Computed values

Crystal & Case & Method & Remark & Activation barrier (largest rise from a minimum to a saddle) [eV] & Transition-state energy (relative to the separated reactants) [eV] & Overall barrier (largest rise from any state to a later one, desorption included) [eV] \\
\hline
amorphous HfO₂ surface with an OH density of 6.7 nm⁻² & reaction O-AlMe2* + H2O → O-AlMe(OH)* + CH4 (co-reactant's ligand exchange; following O-H* + AlMe3 → O-AlMe2* + CH4; the grafted Al is bonded to one O and one OH of the surface), 1.19 nm² cell & RPBE//r2SCAN+rVV10 & r2SCAN+rVV10 missed its lab check on barriers; a higher saddle may lie on the way; one patch of a glass that a learned potential made; the barrier may be largely the molecule's release from another site & 0.59 & 0.64 & 0.64 \\